Computed values

DD-r2SCAN predicts that the hafnium-potassium pair (Hf_Si–K_i) in α-quartz silica in No. 154 (lowest-energy configuration for each charge state) (remark: depends on the cell's size; not checked against measurements) has a trace of the relaxation volume tensor for q = +1, E_F at the VBM of 51.8 Å^3, a ΔV_rel (q = +1, E_F = E_C) of 72.5 Å^3, a dE_f/dε_∥ ((001) biaxial strain, tension positive, charge state +1, E_F = E_VBM) of -233 meV/%, a strain derivative of the defect formation energy for uniaxial stress along [100] (tensile strain positive), charge state +1, E_F at the VBM, minimum over defect orientations of -154 meV/% and a maximum strain derivative of the defect formation energy over orientations, uniaxial tension along [100], charge state +1, Fermi level at the VBM of -17 meV/%. HSE06 predicts that the silicon-yttrium pair (Si_Hf–Y_Hf) in hafnium oxide in No. 29 (lowest-energy configuration for each charge state) (remark: the pair may not be bound; not checked against measurements) has a trace of the relaxation volume tensor for q = -3, E_F at the VBM of 16.2 Å^3, a ΔV_rel (q = -3, E_F = E_C) of 11.9 Å^3, a dE_f/dε_∥ ((001) biaxial strain, tension positive, charge state -3, E_F = E_VBM) of -361 meV/% and a strain derivative of the defect formation energy under uniaxial tension along [100], charge state -3, Fermi level at the VBM of -56 meV/%. HSE06 gives a vacancy of Ca next to interstitial F in CaF2 in Fm-3m (in its lowest form at each charge) (remark: not checked against measurements) a trace of the relaxation volume tensor for q = -2, E_F at the VBM of 23.5 Å^3 and a ΔV_rel (q = -2, E_F = E_C) of -0.9 Å^3. r²SCAN predicts that the gallium-zinc pair (Ga_As–Zn_Ga) in gallium arsenide (lowest-energy configuration for each charge state) (remark: the spin is unsure) has a trace of the relaxation volume tensor for q = +1, E_F at the VBM of 6.8 Å^3, a ΔV_rel (q = +1, E_F = E_C) of 24.5 Å^3, a dE_f/dε_∥ ((001) biaxial strain, tension positive, charge state +1, E_F = E_VBM) of -35 meV/%, a strain derivative of the defect formation energy for uniaxial stress along [110] (tensile strain positive), charge state +1, E_F at the VBM, minimum over defect orientations of -35 meV/% and a maximum strain derivative of the defect formation energy over orientations, uniaxial tension along [110], charge state +1, Fermi level at the VBM of 0 meV/%. DD-r2SCAN predicts that the manganese-sulfur pair (Mn_Ga–S_N) in gallium nitride (lowest-energy configuration for each charge state) (remark: not checked against measurements) has a trace of the relaxation volume tensor for q = +1, E_F at the VBM of 13.5 Å^3, a ΔV_rel (q = +1, E_F = E_C) of 19.6 Å^3, a dE_f/dε_∥ ((001) biaxial strain, tension positive, charge state +1, E_F = E_VBM) of -305 meV/%, a strain derivative of the defect formation energy for uniaxial stress along [100] (tensile strain positive), charge state +1, E_F at the VBM, minimum over defect orientations of -153 meV/% and a maximum strain derivative of the defect formation energy over orientations, uniaxial tension along [100], charge state +1, Fermi level at the VBM of -77 meV/%. r²SCAN predicts that I_i migration in titanium carbide in No. 225 (kick-out geometry at rest (I replaces C, which is ejected), at the highest saddle point of 3D diffusion, nearest neighbours 4 Ti + 4 C, Ti and C host atoms relaxed off their sites) (remark: rough, from a coarse k-mesh) has a relaxation volume ΔV_rel of 39.0 Å^3. r²SCAN gives an antimony interstitial (Sb_i) in cubic boron arsenide (at the global minimum of its migration energy profile) (remark: not checked against measurements) a trace of the relaxation volume tensor for q = +1, E_F at the VBM of 40.1 Å^3 and a ΔV_rel (q = +1, E_F = E_C) of 39.0 Å^3. HSE06 gives a substitutional gold dopant (Au_Ge) in germanium (lowest-energy configuration for each charge state) (remark: the spin is unsure) a trace of the relaxation volume tensor for q = +1, E_F at the VBM of 3.8 Å^3, a ΔV_rel (q = +1, E_F = E_C) of 11.9 Å^3, a minimum dE_f/dε over defect orientations for biaxial tensile strain in the (001) plane, q = +1, E_F at the VBM of -93 meV/%, a largest (most positive) strain derivative of the formation energy among defect orientations, (001) biaxial tension, charge state +1, Fermi level at the valence band maximum of 119 meV/%, a strain derivative of the defect formation energy for uniaxial stress along [110] (tensile strain positive), charge state +1, E_F at the VBM, minimum over defect orientations of -46 meV/% and a maximum strain derivative of the defect formation energy over orientations, uniaxial tension along [110], charge state +1, Fermi level at the VBM of 58 meV/%. HSE06 gives Sn on Cd's site in zinc-blende CdTe in F-43m (in its lowest form at each charge) (remark: not checked against measurements) a trace of the relaxation volume tensor for q = +1, E_F at the VBM of 16.6 Å^3, a ΔV_rel (q = +1, E_F = E_C) of 30.4 Å^3, a dE_f/dε_∥ ((001) biaxial strain, tension positive, charge state +1, E_F = E_VBM) of -29 meV/% and a strain derivative of the defect formation energy under uniaxial tension along [110], charge state +1, Fermi level at the VBM of -14 meV/%. DD-r2SCAN gives Ge on Al's site next to Hf on Al's site in wurtzite AlN in P63mc (in its lowest form at each charge) (remark: not checked against measurements) a trace of the relaxation volume tensor for q = -2, E_F at the VBM of 17.6 Å^3, a ΔV_rel (q = -2, E_F = E_C) of 3.6 Å^3, a dE_f/dε_∥ ((001) biaxial strain, tension positive, charge state -2, E_F = E_VBM) of -524 meV/%, a strain derivative of the defect formation energy for uniaxial stress along [100] (tensile strain positive), charge state -2, E_F at the VBM, minimum over defect orientations of -192 meV/% and a maximum strain derivative of the defect formation energy over orientations, uniaxial tension along [100], charge state -2, Fermi level at the VBM of -176 meV/%. r²SCAN gives Cl on C's site next to Ga on Si's site in 4H-SiC in P63mc (in its lowest form at each charge) (remark: not checked against measurements) a defect relaxation volume for q = 0 of 15.6 Å^3, a rate of change of formation energy with (001) in-plane biaxial tensile strain at charge 0 of -466 meV/%, a strain sensitivity of the defect formation energy under [100] uniaxial tensile stress, signed minimum over orientations (q = 0) of -201 meV/% and a strain sensitivity of the defect formation energy under [100] uniaxial tensile stress, signed maximum over orientations (q = 0) of -157 meV/%. r²SCAN predicts that Cu on Zn's site next to Na on Zn's site in wurtzite ZnO in P63mc (in its lowest form at each charge) (remark: not checked against measurements) has a defect relaxation volume for q = 0 of 3.6 Å^3, a rate of change of formation energy with (001) in-plane biaxial tensile strain at charge 0 of -30 meV/%, a strain sensitivity of the defect formation energy under [100] uniaxial tensile stress, signed minimum over orientations (q = 0) of -12 meV/% and a strain sensitivity of the defect formation energy under [100] uniaxial tensile stress, signed maximum over orientations (q = 0) of 1 meV/%. DD-r2SCAN gives the boron-yttrium pair (B_Si–Y_Hf) in zircon-type hafnium silicate (lowest-energy configuration for each charge state) (remark: not checked against measurements) a defect relaxation volume for q = 0 of 5.3 Å^3, a rate of change of formation energy with (001) in-plane biaxial tensile strain at charge 0 of -84 meV/%, a strain sensitivity of the defect formation energy under [100] uniaxial tensile stress, signed minimum over orientations (q = 0) of -69 meV/% and a strain sensitivity of the defect formation energy under [100] uniaxial tensile stress, signed maximum over orientations (q = 0) of -10 meV/%. DD-r2SCAN predicts that the iron-hafnium pair (Fe_Ga–Hf_Ga) in β-gallium oxide in No. 12 (lowest-energy configuration for each charge state) (remark: not checked against measurements) has a trace of the relaxation volume tensor for q = +1, E_F at the VBM of 10.0 Å^3 and a ΔV_rel (q = +1, E_F = E_C) of 17.2 Å^3. DD-r2SCAN predicts that the gallium-selenium pair (Ga_Si–Se_Si) in silicon (lowest-energy configuration for each charge state) has a trace of the relaxation volume tensor for q = +1, E_F at the VBM of 7.8 Å^3, a ΔV_rel (q = +1, E_F = E_C) of 5.1 Å^3, a dE_f/dε_∥ ((001) biaxial strain, tension positive, charge state +1, E_F = E_VBM) of -61 meV/% and a strain derivative of the defect formation energy under uniaxial tension along [110], charge state +1, Fermi level at the VBM of -29 meV/%. r²SCAN predicts that He_i migration in rhodium aluminide in No. 221 (rate-limiting transition state for 3D diffusion, He with 2 Al and 2 Rh neighbors) (remark: rough, from a coarse k-mesh) has a relaxation volume ΔV_rel of 10.2 Å^3. r²SCAN gives the nitrogen-titanium pair (N_O–Ti_Hf) in HZO in No. 7 (alloy with ordered site occupancies, energetically preferred defect structure taken separately for each charge) (remark: not checked against measurements) a trace of the relaxation volume tensor for q = +3, E_F at the VBM of 1.6 Å^3, a ΔV_rel (q = +3, E_F = E_C) of 7.8 Å^3, a dE_f/dε_∥ ((001) biaxial strain, tension positive, charge state +3, E_F = E_VBM) of -23 meV/% and a strain derivative of the defect formation energy under uniaxial tension along [100], charge state +3, Fermi level at the VBM of -22 meV/%. r²SCAN gives the fluorine-vacancy pair (F_O–Va_Zr) in zirconium silicate in No. 141 (lowest-energy configuration for each charge state) (remark: not checked against measurements) a trace of the relaxation volume tensor for q = -3, E_F at the VBM of 9.3 Å^3, a ΔV_rel (q = -3, E_F = E_C) of -4.0 Å^3, a dE_f/dε_∥ ((001) biaxial strain, tension positive, charge state -3, E_F = E_VBM) of -85 meV/%, a strain derivative of the defect formation energy for uniaxial stress along [100] (tensile strain positive), charge state -3, E_F at the VBM, minimum over defect orientations of -48 meV/% and a maximum strain derivative of the defect formation energy over orientations, uniaxial tension along [100], charge state -3, Fermi level at the VBM of -33 meV/%. DD-r2SCAN predicts that the magnesium-vacancy pair (Mg_B–Va_N) in boron nitride in No. 216 (lowest-energy configuration for each charge state) (remark: not checked against measurements) has a defect relaxation volume for q = 0 of 5.8 Å^3, a rate of change of formation energy with (001) in-plane biaxial tensile strain at charge 0 of -232 meV/%, a strain sensitivity of the defect formation energy under [110] uniaxial tensile stress, signed minimum over orientations (q = 0) of -130 meV/% and a strain sensitivity of the defect formation energy under [110] uniaxial tensile stress, signed maximum over orientations (q = 0) of -104 meV/%. r²SCAN gives Sc on Zr's site next to Sc on Zr's site in monoclinic ZrO2 in P21/c (in its lowest form at each charge) (remark: the pair may not be bound; not checked against measurements) a trace of the relaxation volume tensor for q = -2, E_F at the VBM of 1.3 Å^3, a ΔV_rel (q = -2, E_F = E_C) of 1.1 Å^3, a dE_f/dε_∥ ((001) biaxial strain, tension positive, charge state -2, E_F = E_VBM) of -53 meV/% and a strain derivative of the defect formation energy under uniaxial tension along [100], charge state -2, Fermi level at the VBM of -79 meV/%. DD-r2SCAN predicts that the zirconium-vacancy pair (Zr_La–Va_O) in A-lanthanum oxide (lowest-energy configuration for each charge state) (remark: not checked against measurements) has a trace of the relaxation volume tensor for q = +3, E_F at the VBM of -3.4 Å^3, a ΔV_rel (q = +3, E_F = E_C) of -2.0 Å^3, a dE_f/dε_∥ ((001) biaxial strain, tension positive, charge state +3, E_F = E_VBM) of 192 meV/%, a strain derivative of the defect formation energy for uniaxial stress along [100] (tensile strain positive), charge state +3, E_F at the VBM, minimum over defect orientations of 36 meV/% and a maximum strain derivative of the defect formation energy over orientations, uniaxial tension along [100], charge state +3, Fermi level at the VBM of 38 meV/%. r²SCAN predicts that the nitrogen-vacancy pair (N_i–Va_Al) in intermetallic IrAl in No. 221 (remark: only metastable, as the same atoms are lower as a pair) has a relaxation volume V_rel calculated with a supercell of 216 lattice sites of 0.3 Å^3, a shortest defect–Al distance of 1.80 angstrom, an offset of the N atom from the centre of the vacant lattice site of 1.44 angstrom and a QTAIM charge of the N defect atom of -1.41 e. DD-r2SCAN gives Sb on Y's site in cubic Y2O3 in Ia-3 (in its lowest form at each charge) (remark: not checked against measurements) a defect relaxation volume for q = 0 of 2.1 Å^3, a rate of change of formation energy with (001) in-plane biaxial tensile strain at charge 0 of -21 meV/%, a strain sensitivity of the defect formation energy under [110] uniaxial tensile stress, signed minimum over orientations (q = 0) of -9 meV/% and a strain sensitivity of the defect formation energy under [110] uniaxial tensile stress, signed maximum over orientations (q = 0) of -8 meV/%. HSE06 gives the carbon-carbon pair (C_O–C_O) in α-alumina (lowest-energy configuration for each charge state) (remark: not checked against measurements) a trace of the relaxation volume tensor for q = +2, E_F at the VBM of 11.3 Å^3, a ΔV_rel (q = +2, E_F = E_C) of 27.7 Å^3, a dE_f/dε_∥ ((001) biaxial strain, tension positive, charge state +2, E_F = E_VBM) of -163 meV/%, a strain derivative of the defect formation energy for uniaxial stress along [100] (tensile strain positive), charge state +2, E_F at the VBM, minimum over defect orientations of -86 meV/% and a maximum strain derivative of the defect formation energy over orientations, uniaxial tension along [100], charge state +2, Fermi level at the VBM of -41 meV/%. HSE06 gives platinum incorporated on the gallium sublattice (Pt_Ga) in gallium phosphide (lowest-energy configuration for each charge state) (remark: the spin is unsure; not checked against measurements) a trace of the relaxation volume tensor for q = -1, E_F at the VBM of -3.4 Å^3, a ΔV_rel (q = -1, E_F = E_C) of -0.2 Å^3, a minimum dE_f/dε over defect orientations for biaxial tensile strain in the (001) plane, q = -1, E_F at the VBM of -134 meV/%, a largest (most positive) strain derivative of the formation energy among defect orientations, (001) biaxial tension, charge state -1, Fermi level at the valence band maximum of 99 meV/%, a strain derivative of the defect formation energy for uniaxial stress along [110] (tensile strain positive), charge state -1, E_F at the VBM, minimum over defect orientations of -66 meV/% and a maximum strain derivative of the defect formation energy over orientations, uniaxial tension along [110], charge state -1, Fermi level at the VBM of 48 meV/%. r²SCAN predicts that N on O's site next to a vacancy of O in cubic Sc2O3 in Ia-3 (in its lowest form at each charge) (remark: not checked against measurements) has a trace of the relaxation volume tensor for q = +1, E_F at the VBM of 3.8 Å^3, a ΔV_rel (q = +1, E_F = E_C) of 5.1 Å^3, a minimum dE_f/dε over defect orientations for biaxial tensile strain in the (001) plane, q = +1, E_F at the VBM of -64 meV/%, a largest (most positive) strain derivative of the formation energy among defect orientations, (001) biaxial tension, charge state +1, Fermi level at the valence band maximum of -17 meV/%, a strain derivative of the defect formation energy for uniaxial stress along [110] (tensile strain positive), charge state +1, E_F at the VBM, minimum over defect orientations of -45 meV/% and a maximum strain derivative of the defect formation energy over orientations, uniaxial tension along [110], charge state +1, Fermi level at the VBM of 33 meV/%. DD-r2SCAN gives the vacancy-hydrogen pair (Va_O–H_i) in cuprous oxide in No. 224 (lowest-energy configuration for each charge state) (remark: not checked against measurements) a trace of the relaxation volume tensor for q = -1, E_F at the VBM of -16.9 Å^3, a ΔV_rel (q = -1, E_F = E_C) of -20.2 Å^3, a minimum dE_f/dε over defect orientations for biaxial tensile strain in the (001) plane, q = -1, E_F at the VBM of 20 meV/%, a largest (most positive) strain derivative of the formation energy among defect orientations, (001) biaxial tension, charge state -1, Fermi level at the valence band maximum of 60 meV/%, a strain derivative of the defect formation energy for uniaxial stress along [110] (tensile strain positive), charge state -1, E_F at the VBM, minimum over defect orientations of 4 meV/% and a maximum strain derivative of the defect formation energy over orientations, uniaxial tension along [110], charge state -1, Fermi level at the VBM of 29 meV/%. r²SCAN predicts that Cl trapped at a vacancy of Si in Mo3Si in Pm-3n (Cl next to 12 Mo) (remark: rough, from a coarse k-mesh) has a relaxation volume ΔV_rel of 4.5 Å^3. r²SCAN predicts that the aluminum-fluorine pair (Al_Mg–F_O) in magnesium oxide (lowest-energy configuration for each charge state) (remark: the pair may not be bound; not checked against measurements) has a trace of the relaxation volume tensor for q = +2, E_F at the VBM of 1.4 Å^3, a ΔV_rel (q = +2, E_F = E_C) of 21.0 Å^3, a minimum dE_f/dε over defect orientations for biaxial tensile strain in the (001) plane, q = +2, E_F at the VBM of -30 meV/%, a largest (most positive) strain derivative of the formation energy among defect orientations, (001) biaxial tension, charge state +2, Fermi level at the valence band maximum of 1 meV/%, a strain derivative of the defect formation energy for uniaxial stress along [110] (tensile strain positive), charge state +2, E_F at the VBM, minimum over defect orientations of -14 meV/% and a maximum strain derivative of the defect formation energy over orientations, uniaxial tension along [110], charge state +2, Fermi level at the VBM of 1 meV/%. HSE06 predicts that a ruthenium interstitial (Ru_i) in rhombohedral lanthanum aluminate in No. 167 (at the global minimum of its migration energy profile) (remark: rough, as the host's stress is far from linear; a rival form or path lies close; depends on the cell's size; not checked against measurements) has a trace of the relaxation volume tensor for q = +1, E_F at the VBM of 20.5 Å^3 and a ΔV_rel (q = +1, E_F = E_C) of 19.1 Å^3. r²SCAN gives a substitutional phosphorus dopant (P_Ta) in tantalum in No. 229 (remark: the same calculation in PBEsol missed its lab check) a relaxation volume ΔV_rel of -5.8 Å^3, a dE_f/dε for biaxial strain in the (110) plane, tension positive of 70 meV/% and a strain coefficient of the formation energy for uniaxial stress along [100], tension positive of 18 meV/%. HSE06 predicts that interstitial Cr in zinc-blende ZnS in F-43m (in the lowest form on its migration path) (remark: not checked against measurements) has a trace of the relaxation volume tensor for q = +1, E_F at the VBM of 16.8 Å^3 and a ΔV_rel (q = +1, E_F = E_C) of 27.0 Å^3.